According to hybrid DFT (HSE06), the (100) surface of Be2Zn3SSe4 [I-4m2] (5.7 Å film) has a computed smallest direct gap of 3.114 eV.
According to hybrid DFT (HSE06), orthorhombic LuAu3 [Pmmn] has a density of states within about 0.2 eV of the Fermi level of 0.295 states/eV per atom.
According to MACE-MPA-0 (machine-learned potential), a neutral O-site vacancy (VO) in hexagonal Ti5Si3O [P6_3/mcm] (relative to the pure elements, supercell of 36 atoms) has a defect formation energy of 4.51 eV.
At the DFT (r2SCAN) level, a neutral O vacancy (next to 4 Cd and 2 Zn) in Cd3ZnO4 [Cmmm] (32-atom cell, from the pure elements) shows a defect formation energy of 3.19 eV.
According to vdW-DF3-opt2, hexagonal HfN [P6_3/mmc] has a density of states within about 0.2 eV of the Fermi level of 0.130 states/eV per atom.
At the vdW-DF3-opt1 level, the monoclinic BaAsF(010) surface [C2/m] (slab thickness = 8.9 Å) shows an electron affinity of 2.40 eV.
According to SCAN, a neutral Sb-on-As antisite defect (SbAs) (next to 3 Ga and 1 In) in monoclinic InGa3As3Sb [Pm] (relative to the pure elements, supercell of 32 atoms) (remark: doubtful: it includes the strain energy of another functional's geometry) has a defect formation energy of 0.34 eV.
At the DFT (r2SCAN) level, Ba3UFeSe6 [R-3c] (remark: not the ground state) shows a density of states within about 0.4 eV of the Fermi level of 0.314 states/eV per atom, a spin polarisation near the Fermi level of 66.05 % and a largest spin moment on one atom of 3.454 μB.
At the DFT (r2SCAN) level, Hf substituting for Zr in CrB-type ZrAl [Cmcm] (1 in 12) shows a density of states within about 0.4 eV of the Fermi level of 0.702 states/eV per atom.
At the DFT (r2SCAN) level, the (110) surface of Mg4ZnGa [P4/mmm] (4.6 Å film) shows a work function of 3.57 eV.
According to HSE06+D3, a 2D form of rhombohedral Bi2SSe2 [R3m] (1 monolayer) has a computed smallest direct gap of 1.970 eV and a hole mass (harmonic mean over directions) of 1.511 m_e.
According to optB88-vdW, Sn substituting for Pb (site 3 of 3) in Pb3HfZr2O9 [P3m1] (1 in 9) (remark: doubtful: it includes the strain energy of another functional's geometry) has a substitution energy of 0.17 eV.